First-principles data

a 2-atom Rh cluster on Si(100)-(2×1), with one NH2 and one H on each dimer, and every NH2 on the same side of the row (lowest form found, including any reaction with the surface) was studied in r²SCAN+rVV10 (remark: may include a change of the surface itself; an atom lies within the surface; it reacts with the surface, and a lower structure may well be missing), where its closest Rh···Rh contact within the cluster equals 2.99 Å, its closest contact with a surface Si atom equals 2.26 Å, its Bader net charge on the supported cluster (positive = electron-deficient) equals -1.51 e, its total Hirshfeld spin moment of the cluster equals 0.0 μB and its adhesion energy relative to the free cluster frozen in its supported geometry (positive = bound) equals 8.81 eV.

Within PBEsol, Rh_5 adsorbed on pristine β-Mo₂N(001) (most stable horizontal arrangement) is found to have a closest Rh···Rh contact within the cluster of 2.72 Å, a closest contact with a surface N atom of 1.92 Å, a Bader net charge on the supported cluster (positive = electron-deficient) of -2.25 e, a total Hirshfeld spin moment of the cluster of 0.0 μB and an adhesion energy relative to the free cluster frozen in its supported geometry (positive = bound) of 21.45 eV.

Within r²SCAN+rVV10, an adsorbed Rh5 cluster on otherwise adsorbate-free wurtzite ZnO(101̄0) (most stable horizontal arrangement) (remark: the flat form isn't level) is found to have a closest Rh···Rh contact within the cluster of 2.35 Å, a closest contact with a surface O atom of 2.09 Å, a Bader net charge on the supported cluster (positive = electron-deficient) of 0.30 e, a total Hirshfeld spin moment of the cluster of 3.0 μB and an adhesion energy relative to the free cluster frozen in its supported geometry (positive = bound) of 6.93 eV.

Within r²SCAN+rVV10, a 3-atom Rh cluster on α-cristobalite SiO2(101) with 4.9 Si-H per nm² (lowest form found, including any reaction with the surface) (remark: it reacts with the surface, and a lower structure may well be missing) is found to have a closest Rh···Rh contact within the cluster of 2.44 Å, a closest contact with a surface H atom of 1.52 Å, a Bader net charge on the supported cluster (positive = electron-deficient) of -1.19 e, a total Hirshfeld spin moment of the cluster of 1.1 μB and an adhesion energy relative to the free cluster frozen in its supported geometry (positive = bound) of 6.76 eV.

Within r²SCAN+rVV10, Rh_3 cluster adsorbed on Ag(111) (most stable horizontal arrangement) is found to have a closest Rh···Rh contact within the cluster of 2.48 Å, a closest contact with a surface Ag atom of 2.63 Å, a Bader net charge on the supported cluster (positive = electron-deficient) of -0.20 e, a total Hirshfeld spin moment of the cluster of 3.3 μB and an adhesion energy relative to the free cluster frozen in its supported geometry (positive = bound) of 5.74 eV.

a 4-atom Rh cluster on the bare TaC(100) surface (most stable isomer not lying flat on the surface) was studied in r²SCAN+rVV10, where its closest Rh···Rh contact within the cluster equals 2.49 Å, its closest contact with a surface C atom equals 1.90 Å, its Bader net charge on the supported cluster (positive = electron-deficient) equals -1.24 e, its total Hirshfeld spin moment of the cluster equals 0.0 μB and its adhesion energy relative to the free cluster frozen in its supported geometry (positive = bound) equals 11.65 eV.

Rh_3 cluster on the clean distorted cubic TaN(100) surface (most stable horizontal arrangement) was studied in PBEsol (remark: a soft, vacancy-free slab, unlike the real crystal), where its closest Rh···Rh contact within the cluster equals 2.64 Å, its closest contact with a surface N atom equals 1.93 Å, its Bader net charge on the supported cluster (positive = electron-deficient) equals -1.06 e, its total Hirshfeld spin moment of the cluster equals 0.0 μB and its adhesion energy relative to the free cluster frozen in its supported geometry (positive = bound) equals 11.60 eV.

Within r²SCAN+rVV10, Rh_n (n = 5) on bare rutile-phase TiO₂(110) (most stable isomer not lying flat on the surface) (remark: the program warned about an electronic state; depends on the slab's thickness) is found to have a closest Rh···Rh contact within the cluster of 2.37 Å, a closest contact with a surface O atom of 2.07 Å, a Bader net charge on the supported cluster (positive = electron-deficient) of 0.80 e, a total Hirshfeld spin moment of the cluster of 3.1 μB and an adhesion energy relative to the free cluster frozen in its supported geometry (positive = bound) of 6.32 eV.